Compound  Symmetry  System  Method  Remark  Result
CdMnO2  R-3m  +2.25% biaxial strain in the (0001) plane  GGA-PBE  not the ground state  net magnetic moment 1.24 μB per atom
Au3Al  Pm-3m  -  EAM (force field)  -  longitudinal speed of sound in a polycrystal 3.356 km/s; transverse speed of sound in a polycrystal 1.316 km/s; elastic Debye temperature 172.9 K
Sn2SSe  Pmm2  +2% biaxial strain in the (001) plane  r²SCAN+SOC  -  energy relative to the unstrained cell 6.083 meV/atom; mean in-plane stress, positive in tension 1.832 GPa
Ba2LaNbO6  C2/m  +2% biaxial strain in the (100) plane, other dimensions held  GGA-PBE  -  mean distance to the nearest neighbour 2.224 Å; shortest distance from Ba to its first shell of neighbours 2.802 Å; longest distance from Ba to its first shell of neighbours 2.903 Å
Sc7YN8  C2/m  -  r²SCAN  -  hole mass (harmonic mean over directions) 0.354 m_e
CaZnCl4  -  2D form  rSCAN  -  electron affinity 3.45 eV
In2GaAlO6  Cm  -1.2% biaxial strain in the (100) plane  GGA-PBEsol  -  energy relative to the unstrained cell 2.266 meV/atom; mean in-plane stress, positive in tension -2.421 GPa
InGaN2  P4/mmm  -  r²SCAN  -  volume 11.2 Å³ per atom